Calculated properties

Q: What does r2SCAN+rVV10 give for GaAsSe3 (010) (#36)?
A: The EA (semi-local DFT) is 4.83 eV and the semilocal IP is 5.45 eV.